First-principles data

Ba3Sc2Sb4 (C2/m, No. 12), neutral missing antimony atom (3-fold site), supercell of 36 atoms; B3LYP; calculated maximum gap around the Fermi energy 0.777 eV; calculated energy gap between occupied and unoccupied states 0.777 eV; net magnetic moment of the simulation cell (spin only) 1 μB; largest single-site spin moment (m_max) 0.162 μB
MgZn7Se2Te6 (Cm, No. 8); DFT-HSE06; calculated maximum gap around the Fermi energy 2.055 eV; calculated energy gap between occupied and unoccupied states 2.055 eV
Sn7ZnO8 (Amm2), Al substituting for Sn (site 2 of 5), 1 in 14; HSE06+D3(BJ); calculated maximum gap around the Fermi energy 0.716 eV; calculated energy gap between occupied and unoccupied states 0.000 eV
Sn2Pt2S5Se3 (P3m1, No. 156), neutral sulfur-on-platinum antisite (next to 6 S), supercell of 36 atoms; N12; calculated maximum gap around the Fermi energy 0.345 eV; calculated energy gap between occupied and unoccupied states 0.345 eV